{"formula": "(001) HoPt5Si surface", "sg": "P4/mmm", "xc": "r²SCAN", "surface formation energy [J m-2]": 1.86}
{"formula": "La2Ni4Zn5", "sg": "Fmmm", "xc": "r²SCAN", "density [g/cm3]": 7.56, "formation energy ΔEcp relative to the most competing phases [meV/atom]": 51, "E_coh [eV atom⁻¹]": 3.40, "density of states at the Fermi level [per eV per atom]": 0.51}
{"formula": "InF3", "sg": "R-3c", "experimental value": "band gap = 8.2 eV", "xc": "HSE06", "calculated band gap [eV]": 6.46}
{"formula": "Hf2Al3", "sg": "Fdd2", "xc": "the RPA on formation and cohesion (on r2SCAN's orbitals)", "cohesive energy E_coh from ACFDT-RPA [eV atom⁻¹]": 4.88, "E_f (RPA) [eV atom⁻¹]": -0.41}
{"formula": "Sc5ZrCu4", "sg": "P4/mmm", "xc": "r²SCAN", "remark": "the magnetic order is undecided", "net magnetization [μB per atom]": 0.00}
{"formula": "MgBe2N2", "sg": "P-3m1", "xc": "derived from r2SCAN and from AFQMC on cohesion (with the RPA's size correction)", "AFQMC cohesive energy density [eV/Å³]": 0.647}
{"formula": "Ti2AlB2", "sg": "Cmmm", "xc": "r²SCAN", "density [g/cm3]": 4.23, "formation energy ΔEcp relative to the most competing phases [meV/atom]": 24, "E_coh [eV atom⁻¹]": 5.89, "density of states at the Fermi level [per eV per atom]": 0.33}
{"formula": "Zn2SiTe4", "sg": "I-4", "xc": "HSE06", "calculated smallest direct band-gap energy Eg,dir [eV]": 1.80}
{"formula": "NdNiAl4", "sg": "Cmcm", "xc": "r²SCAN", "mean atomic volume [Å³ per atom]": 17.8}
{"formula": "B20 RuGe", "sg": "P213", "xc": "r²SCAN", "calculated hydrostatic band-gap deformation potential (∂Eg/∂ ln V) [eV]": -0.55, "band gap pressure coefficient [meV per GPa]": 2.9, "calculated change in the minimum direct gap per unit volumetric strain [eV]": -1.06}
{"formula": "CsNa2Sb", "sg": "Pmmn", "xc": "r2SCAN+rVV10", "bulk modulus B [GPa]": 13}
{"formula": "calcium ferrite-type NaTi2O4", "xc": "r²SCAN", "ΔEf [eV atom⁻¹]": -3.03}
{"formula": "BaBi2Mo4O16", "sg": "C2/c", "xc": "r2SCAN+rVV10", "bulk modulus B [GPa]": 54}
{"formula": "defect chalcopyrite cadmium gallium sulfide", "sg": "I-4", "xc": "r2SCAN+rVV10", "ΔEf [eV atom⁻¹]": -0.84}
{"formula": "ScAu2", "sg": "I4/mmm", "case": "(112) surface", "xc": "r²SCAN", "work function φ [eV]": 3.51}
{"formula": "(01-16) Mn2Fe7 surface", "sg": "P-3m1", "xc": "r²SCAN", "surface formation energy [J m-2]": 2.27}
{"formula": "dichromium pentafluoride", "sg": "C2/c", "xc": "r2SCAN+U", "remark": "not an altermagnet", "spin polarisation of the current along its most favourable direction [%]": 0.00, "maximum altermagnetic splitting ΔE_max [eV]": 0.00, "average altermagnetic spin splitting [eV]": 0.000}
{"formula": "yttrium oxide carbodiimide", "sg": "P6_3/mmc", "xc": "r²SCAN", "density [g/cm3]": 4.26, "formation energy ΔEcp relative to the most competing phases [meV/atom]": -65, "E_coh [eV atom⁻¹]": 6.84}
{"formula": "Ti4Ta2C5", "sg": "C2/m", "xc": "r²SCAN", "ΔEf [eV atom⁻¹]": -0.96}
{"formula": "ZrVMo", "sg": "Imma", "case": "(110) surface", "xc": "r²SCAN", "surface formation energy [J m-2]": 2.51}
{"formula": "LuVO3 perovskite", "xc": "the RPA on the spins' coupling (on r2SCAN+U's orbitals)", "remark": "too small to rank the orders", "RPA energy gain of ferromagnetic over antiparallel alignment [meV per magnetic atom]": 2}
{"formula": "δ-NbNi3", "xc": "anisotropic Eliashberg theory in PBEsol", "superconducting critical temperature Tc (anisotropic Migdal–Eliashberg) [K]": 0.0}
{"formula": "yttrium pentaborate", "sg": "P2_1/c", "xc": "r²SCAN", "mean atomic volume [Å³ per atom]": 9.2}
{"formula": "(101) Cs5AgO2Te surface", "sg": "P4/mmm", "xc": "r²SCAN", "IP [eV]": 2.01}
{"formula": "FeCo7", "sg": "Fm-3m", "xc": "r²SCAN", "first-stage gravimetric S uptake capacity [%]": 38.8}
{"formula": "(210) HfCoGe surface", "sg": "Pnma", "xc": "r²SCAN", "surface formation energy [J m-2]": 1.96}
{"formula": "(331) half-Heusler zirconium nickel stannide surface", "case": "no spin", "xc": "r²SCAN", "remark": "may be polar", "surface formation energy [J m-2]": 2.08}
{"formula": "NiAs-type baria", "sg": "P6_3/mmc", "experimental value": "BaO (Fm-3m): cohesive energy = 5.0837 eV per atom (0 K)", "xc": "AFQMC on cohesion (with the RPA's size correction)", "cohesive energy from auxiliary-field quantum Monte Carlo [eV atom⁻¹]": 5.078, "correlation share of E_coh [%]": 41}
{"formula": "TiCrAs", "sg": "P-62m", "case": "compare: mixture", "xc": "GGA-PBEsol", "GGA-PBEsol atomic volume [Å³ per atom]": 13.61, "formation energy calculated with the PBEsol functional [eV atom⁻¹]": -0.658, "maximum local magnetic moment (PBEsol) [μB]": 0.00}
{"formula": "Mg2Al2Se3S2", "sg": "P-3m1", "xc": "HSE06", "calculated band gap [eV]": 2.34}
{"formula": "ordered CdTe0.5Se0.25S0.25", "sg": "I-42m", "xc": "derived from DFT (r2SCAN)", "r2SCAN mean-field band gap underlying one-shot GW [eV]": 0.94}
{"formula": "Ag2CuTaTe4", "sg": "P-42m", "xc": "r2SCAN+rVV10", "bulk modulus B [GPa]": 27}